Calculated properties

optB88-vdW//rev-vdW-DF2 gives hydrogen adatom on silicon-precovered iridium (111) (16.5 × 10¹⁴ Si atoms/cm²) (supercell area of 1.03 nm²) (remark: the same calculation in rev-vdW-DF2 missed its lab check on clean surfaces; the layer has a lower arrangement that the search missed; the layer is metastable) a formation energy (against H2(g)) of -0.62 eV and a change in adsorption energy from the clean surface (positive if weaker) of -0.15 eV.

HISS gives interstitial H near the Si3N4/Al0.25Ga0.75N interfaces on both polar faces (1.7 Å into the amorphous Si3N4 from interface 1, the metal face, (0001), of Al0.25Ga0.75N against Si3N4, bonded to 1 N at charge +1, bonded to 1 Ga at charge -1, Fermi level at the VBM of Al0.25Ga0.75N, against H2 molecules) (remark: one site in one model; the defect moves or rebonds away from this site; not checked against measurements) a formation energy (charge +1) of -3.22 eV.

RPBE//rev-vdW-DF2 gives hydrogen adatom on chlorine-precovered ruthenium (0001) (7.9 × 10¹⁴ Cl atoms/cm²) (supercell area of 1.02 nm²) (remark: the same calculation in rev-vdW-DF2 missed its lab check on clean surfaces) a formation energy (against H2(g)) of 0.12 eV and a change in adsorption energy from the clean surface (positive if weaker) of 0.59 eV.

r²SCAN gives near-interface V_O, a-Al2O3 on bixbyite In2O3(001) (0.0 Å into the bixbyite In2O3 from interface 1, at a site bonded to 1 Al + 2 In, Fermi level at the VBM of bixbyite In2O3, against O2 molecules) (remark: one site in one model; not checked against measurements) a formation energy (charge +1) of 3.26 eV.

optB88-vdW//rev-vdW-DF2 gives SiHOC(CH3)(CHC(CH3)(O)) adsorbed on Ru/Si-terminated CsCl-type RuSi(110) (remark: the same calculation in rev-vdW-DF2 missed its lab check) a formation energy (against CH4(g), H2O(g), SiH4(g) and H2(g)) of 3.36 eV.

r²SCAN predicts that F_i in a-In2O3 (site of a twofold-coordinated fluoride anion at charge -1, F–In distances of 2.20 and 2.31 Å, Fermi energy at the conduction band edge, with respect to ½F2) (remark: a learned potential made the glass; not checked against measurements; one site in one model) has a formation energy (charge -1) of -2.95 eV.

HISS predicts that O_i in the interfacial region of SiO2 on Si(110) (0.3 Å into the Si from interface 1, bonded to 3 Si at charge +2, bonded to 2 Si at charge 0, Fermi level at the VBM of Si, against O2 molecules) (remark: one site in one model; not checked against measurements) has a formation energy (charge 0) of -4.23 eV.

RPBE//rev-vdW-DF2 gives CH3CH/CoAl(110) with mixed Al/Co termination (remark: the same calculation in rev-vdW-DF2 missed its lab check) a formation energy (against CH4(g) and H2(g)) of 1.98 eV.